First-principles data

FeGa2S4 (space group P-3m1), no spin; HSE06; calculated band gap 2.59 eV
WHfO4 (space group P213); AM05; calculated band gap 0.00 eV